Computed values

1. (Sn_Ga + H) near the a-SiO2/a-InGaZnO4 interface (model 2), 2.5 Å into the amorphous InGaZnO4 from interface 1: HSE06 (remark: one site in one model; includes a wider rearrangement of the stack; not checked against measurements) binding energy (positive if bound) relative to a free H atom (Fermi level at the VBM of amorphous InGaZnO4) 4.93 eV, binding energy (positive if bound) relative to a free H atom (Fermi level at mid-gap of amorphous InGaZnO4) 3.62 eV, binding energy (positive if bound) relative to a free H atom (Fermi level at the CBM of amorphous InGaZnO4) 2.31 eV
2. near-interface W_In after H addition in a stack of amorphous Al2O3 on (001)-oriented bixbyite In2O3, 0.9 Å into the bixbyite In2O3 from interface 1: r2SCAN (remark: one site in one model; the passivant doesn't stay bonded at the defect; its depth differs with its charge; not checked against measurements) binding energy (positive if bound) relative to a free H atom (charge +3 before and after) 2.62 eV, binding energy (positive if bound) relative to a free H atom (charge +2 before and after) 1.62 eV, binding energy (positive if bound) relative to a free H atom (Fermi level at the VBM of bixbyite In2O3) 4.41 eV, binding energy (positive if bound) relative to a free H atom (Fermi level at mid-gap of bixbyite In2O3) 3.57 eV, binding energy (positive if bound) relative to a free H atom (Fermi level at the CBM of bixbyite In2O3) 2.74 eV
3. tin on the gallium site with added hydrogen near the interface of a-HfO2 on a-InGa3Zn2O8, 2.6 Å into the amorphous InGa3Zn2O8 from interface 1: HSE06 (remark: one site in one model; includes a wider rearrangement of the stack; not checked against measurements) binding energy (positive if bound) relative to a free H atom (Fermi level at the VBM of amorphous InGa3Zn2O8) 6.20 eV, binding energy (positive if bound) relative to a free H atom (Fermi level at mid-gap of amorphous InGa3Zn2O8) 4.77 eV, binding energy (positive if bound) relative to a free H atom (Fermi level at the CBM of amorphous InGa3Zn2O8) 3.34 eV
4. an O vacancy with added H near the interface of amorphous Al2O3 on amorphous InGa3Zn2O8, 0.3 Å into the amorphous InGa3Zn2O8 from interface 1: HISS (remark: one site in one model; includes a wider rearrangement of the stack; a lower structure may be missing; the passivant doesn't stay bonded at the defect; its depth differs with its charge; not checked against measurements) binding energy (positive if bound) relative to a free H atom (charge +2 before and after) -0.01 eV, binding energy (positive if bound) relative to a free H atom (Fermi level at the VBM of amorphous InGa3Zn2O8) 5.95 eV, binding energy (positive if bound) relative to a free H atom (Fermi level at mid-gap of amorphous InGa3Zn2O8) 4.04 eV
5. Si dangling bond (backed by three Si) with added H near the interface of nitrided SiO2 on Si(001), 1.4 Å into the Si from interface 1: HSE06 (remark: one site in one model; a lower structure may be missing; this method missed its lab check) binding energy (positive if bound) relative to a free H atom (charge 0 before and after) 3.47 eV, binding energy (positive if bound) relative to a free H atom (Fermi level at the VBM of Si) 3.47 eV, binding energy (positive if bound) relative to a free H atom (Fermi level at mid-gap of Si) 3.47 eV, binding energy (positive if bound) relative to a free H atom (Fermi level at the CBM of Si) 3.16 eV
6. C_Si–H complex near the interface between SiO2 and the polar faces of 4H-SiC, 0.8 Å into the 4H-SiC from interface 1, the Si face, (0001), of 4H-SiC against SiO2: r2SCAN (remark: one site in one model; not checked against measurements) binding energy (positive if bound) relative to a free H atom (charge -1 before and after) 3.77 eV, binding energy (positive if bound) relative to a free H atom (Fermi level at the CBM of 4H-SiC) 3.77 eV
7. titanium on the zinc site with added hydrogen near the interface of a-HfO2 on a-InGaZn4O7, 2.0 Å into the amorphous InGaZn4O7 from interface 1: HISS (remark: one site in one model; an unsure charge correction; not checked against measurements) binding energy (positive if bound) relative to a free H atom (Fermi level at the VBM of amorphous InGaZn4O7) 6.02 eV, binding energy (positive if bound) relative to a free H atom (Fermi level at mid-gap of amorphous InGaZn4O7) 4.33 eV, binding energy (positive if bound) relative to a free H atom (Fermi level at the CBM of amorphous InGaZn4O7) 2.63 eV